Crystal	Symmetry	Theory	Result
CsLiPt	P4/nmm	r2SCAN meta-GGA	V/N 26.9 Å3/atom
Ta3V2B3	P63/mcm	DFT (PBE)	magnetic moment 0.00 μB per atom